Crystal & Functional & Energy from the start [eV] \\
\hline
bulk Si + 2 B − 3 Si (q = −1, config. 048230) & PBEsol & 0.33 \\